Computed values

Compound	Space group	Case	Method	Remark	Defect formation energy [eV]
Pd3AuBi2Sb6	R-3	neutral Bi-on-Au antisite, 48-atom cell, from the pure elements	optB88-vdW	doubtful: it includes the strain energy of another functional's geometry	1.41
Fr3LuF6	I4/m	neutral vacant Fr site (VFr) (8-fold site), 30-atom supercell, referenced to the pure elements	r2SCAN+D3(BJ)	doubtful: it includes the strain energy of another functional's geometry	6.34
Zr3GeO8	I-42m	neutral O interstitial (O(i)), 24-atom supercell, referenced to the pure elements	PBEsol	-	2.09
RbKPdBr4	Pmmm	neutral K-on-Rb antisite, 28-atom cell, from the pure elements	HSE06	doubtful: it includes the strain energy of another functional's geometry	0.04
Cs2HfBrI5	I4mm	neutral H interstitial, 36-atom cell, from the pure elements	AM05	doubtful: it includes the strain energy of another functional's geometry	1.96
SrY2F8	P4/mmm	neutral Y interstitial (Y(i)), 33-atom supercell, referenced to the pure elements	PBEsol	-	2.58
Pd2Sn	P-62m	neutral Pd vacancy (12-fold site), 27-atom cell, Sn-rich	r²SCAN	-	0.18
La2Pd6BSn	C2/m	neutral Pd vacancy, 30-atom cell, from the pure elements	PBEsol	-	1.60
CaPdNi2	R-3m	neutral Pd vacancy (6-fold site), 36-atom cell, from the pure elements	MACE-MPA-0 (machine-learned potential)	-	2.06
Ca2SnBiO6	R3	neutral Ca interstitial, 30-atom cell, from the pure elements	MACE-MPA-0 (machine-learned potential)	-	-3.08
LaRh2PtB	P4/mmm	neutral Pt vacancy, 30-atom cell, from the pure elements	r2SCAN+SOC	doubtful: it includes the strain energy of another functional's geometry	1.05
Li2BaSiTe4	I-42m	neutral Si-on-Li antisite, 32-atom cell, from the pure elements	vdW-DF-cx	doubtful: it includes the strain energy of another functional's geometry	3.50
Ga8N7P	Cm	neutral vacant Ga site (VGa) (site 3 of 6), 32-atom supercell, referenced to the pure elements	PBEsol	-	3.26
PtCu6Zn	P4/mmm	neutral Pt on the Cu site (PtCu) (site 1 of 2), 32-atom supercell, referenced to the pure elements	HSE06	doubtful: it includes the strain energy of another functional's geometry	-0.32
La2NiPtO6	C2/m	neutral Pt on the La site (PtLa), 30-atom supercell, referenced to the pure elements	PBEsol	not the ground state; doubtful	9.50
Cs2KIrH6	Fm-3m	neutral K on the Cs site (KCs), 40-atom supercell, referenced to the pure elements	MACE-MPA-0 (machine-learned potential)	-	0.02
Y6Ge2BiTe3	C2/m	neutral Bi-on-Ge antisite, 36-atom cell, from the pure elements	HSE06	doubtful: it includes the strain energy of another functional's geometry	0.15
Nb3Ru7Ir2	P-4m2	neutral vacant Ru site (VRu) (site 4 of 4), 48-atom supercell, referenced to the pure elements	PET-OMat-S (machine-learned potential)	-	2.10
ScNi4Au	F-43m	neutral Au-on-Ni antisite, 24-atom cell, from the pure elements	optB86b-vdW	doubtful: it includes the strain energy of another functional's geometry	0.37
Sr2TaNbO6	P4/mmm	neutral Ta interstitial (Ta(i)), 30-atom supercell, referenced to the pure elements	LDA	doubtful: it includes the strain energy of another functional's geometry	6.63
Al2PAs	P-4m2	neutral As vacancy, 32-atom cell, from the pure elements	LDA	doubtful: it includes the strain energy of another functional's geometry	3.92
La2Pd2PAsO2	P4mm	neutral As on the P site (AsP), 32-atom supercell, referenced to the pure elements	optB86b-vdW	doubtful: it includes the strain energy of another functional's geometry	0.14
SrMg2Rh2	P4/mbm	neutral Sr on the Mg site (SrMg), 30-atom supercell, referenced to the pure elements	rev-vdW-DF2	doubtful: it includes the strain energy of another functional's geometry	1.25
Pd12Sn3Bi	P4/mmm	neutral Pd vacancy (site 1 of 5), 32-atom cell, from the pure elements	PBEsol	-	1.49
Sr14CaMg	P4/mmm	neutral vacant Sr site (VSr) (site 2 of 5), 32-atom supercell, referenced to the pure elements	MACE-MPA-0 (machine-learned potential)	-	0.88
ZrAg3S4	P-43m	neutral vacant S site (VS), 32-atom supercell, referenced to the pure elements	PBEsol	-	1.25
CdHg3Zn3Te7	R3m	neutral Zn-on-Hg antisite (site 2 of 3), 42-atom cell, from the pure elements	MS1	doubtful: it includes the strain energy of another functional's geometry	-0.41
Pt3TeS4Se	-	neutral Te on the Se site (TeSe) in a sheet, 36-atom supercell, referenced to the pure elements	MACE-MPA-0 (machine-learned potential)	-	-0.02
Pb8S5Se3	Pmm2	neutral vacant Se site (VSe) (site 1 of 3), 32-atom supercell, referenced to the pure elements	PBEsol	-	2.08
Be12Fe	I4/mmm	neutral Fe on the Be site (FeBe) (12-fold site), Be-rich limit, 52-atom supercell	PBEsol	-	0.91
NbMoCu2Al8	P312	neutral vacant Cu site (VCu) (next to 9 Al and 3 Mo), 36-atom supercell, referenced to the pure elements	PBEsol	-	1.48
AuCu7Sn8	P-3m1	neutral vacant Cu site (VCu) (site 4 of 4), 48-atom supercell, referenced to the pure elements	optPBE-vdW	doubtful: it includes the strain energy of another functional's geometry	0.22